Calculated properties

Compound	System	Functional	Closest Co-Ni separation at the solute atom [Å]	Closest Co-Al separation at the solute atom [Å]	Bader partial charge of the Co impurity atom [e]	Hirshfeld spin moment of the Co solute [μ_B]	Voronoi volume of the Co solute [Å3]
Co_Al substitutional defect at the Σ7 (321)[-111] symmetric tilt GB in NiAl (CsCl type)	ground-state solute position, one solute per 0.92 nm² of boundary	r2SCAN meta-GGA	2.40	2.50	-0.08	1.88	12.0